Calculated properties

r2SCAN gives an O vacancy with added OH near the interface of nitrided SiO2 on the polar faces of 4H-SiC (0.9 Å inside the nitrided a-SiO<sub>2</sub> layer from interface 1, the (0001) Si face of 4H-SiC) (remark: one site in one model; a lower structure may be missing; not checked against measurements) a binding energy (positive if bound) relative to a free OH radical, charge +1 before and after of 6.39 eV, a binding energy (positive if bound) relative to a free OH radical, charge 0 before and after of 3.38 eV, a binding energy (positive if bound) relative to a free OH radical (Fermi level at the VBM of 4H-SiC) of 6.12 eV, a binding energy (positive if bound) relative to a free OH radical (Fermi level at mid-gap of 4H-SiC) of 4.82 eV and a binding energy (positive if bound) relative to a free OH radical (Fermi level at the CBM of 4H-SiC) of 3.52 eV.